r2SCAN+U gives Pu2NaCs3Br9 (space group P-3m1, no. 164) an absolute local spin moment on Pu including SOC of 5.01 μ_B and a total spin mag. moment incl. SO coupling of 10.72 μB per formula unit.
DFT (r2SCAN) gives intermetallic TiTaMnRu (space group F-43m) a ratio of absorption cross-section to particle volume for a small sphere suspended in water at wavelengths of 400 to 700 nm of 6.4 μm²/μm³ and a ratio of absorption cross-section to particle volume for a small sphere suspended in water at wavelengths of 700 to 1350 nm of 2.1 μm²/μm³.
r2SCAN+rVV10 predicts that the cesium platinum selenide Cs<sub>2</sub>PtSe<sub>2</sub> (space group Immm) has a bulk modulus of 33 GPa.
DFT (r2SCAN) gives the yttrium hafnium fluoride YHf<sub>3</sub>F<sub>15</sub> (space group P-1) a mean Bader charge on yttrium atoms of 2.46 e, a mean Bader charge on hafnium atoms of 2.96 e and a mean Bader charge on fluorine atoms of -0.76 e.